Simulation summary

Calculations on oxygen vacancy with incorporated nitrogen near the interface between amorphous HfO2 and the amorphous SiO2 beneath it (5.5 Å into the a-HfO2 from interface 1) with HISS (remark: one site in one model; not checked against measurements) yield a dissociation energy for release of a free N atom, defect charge q = +1 in both initial and final states of 3.30 eV, a dissociation energy for release of a free N atom, defect charge q = 0 in both initial and final states of 5.93 eV and a binding energy of N relative to a free N atom (positive if bound), Fermi level at the CBM of amorphous HfO2 of 9.20 eV.
With r²SCAN, we obtain for an O vacancy with added N near the interface of amorphous Al2O3 on ZnO(11-20) (distance from interface 1 into the ZnO: 0.5 Å) (remark: one site in one model; not checked against measurements) a dissociation energy for release of a free N atom, defect charge q = +1 in both initial and final states of 3.56 eV, a dissociation energy for release of a free N atom, defect charge q = 0 in both initial and final states of 4.72 eV, a N BE w.r.t. isolated atom (Fermi level at ZnO VB maximum, positive = bound) of 2.42 eV, an Eb vs. free N atom (EF = Ev + Eg/2 in ZnO, > 0 if bound) of 4.00 eV and an energy released on binding a free N atom with the Fermi level at the bottom of the ZnO conduction band of 5.69 eV.
With r²SCAN, we obtain for a regular Ge-Ge bond with added N near the interface of GeO2 on Ge(001) (1.1 Å into the Ge from interface 1) (remark: one site in one model; a nearby site is lower; a lower state of another sort isn't counted; not checked against measurements) an Eb vs. free N atom (EF = EC of Ge, positive if bound) of 3.58 eV.
With HSE, we obtain for V_O+N near the interface of Al2O3 and Ga-terminated GaAs(001) (0.1 Å into the amorphous Al2O3 from interface 1, the upper cation-terminated (001) face of GaAs against Al2O3) (remark: one site in one model; includes a wider rearrangement of the stack; a lower structure may be missing; not checked against measurements) a N BE w.r.t. isolated atom (Fermi level at GaAs VB maximum, positive = bound) of 2.39 eV, an Eb vs. free N atom (EF = Ev + Eg/2 in GaAs, > 0 if bound) of 4.23 eV and an energy released on binding a free N atom with the Fermi level at the bottom of the GaAs conduction band of 6.11 eV.
Calculations on an O vacancy with added N near the interface of amorphous HfO2 on amorphous In3GaZn2O8 (0.5 Å into the amorphous In3GaZn2O8 from interface 2) with HISS (remark: one site in one model; the defect moves or rebonds away from this site; a lower structure may be missing; not checked against measurements) yield an Eb(N) at EF = EV of a-In3GaZn2O8 (vs. free N atom, Eb > 0 means bound) of 7.61 eV and a binding energy with respect to atomic N (positive = exothermic binding) at EF = EV + Eg/2 of amorphous In3GaZn2O8 of 2.83 eV.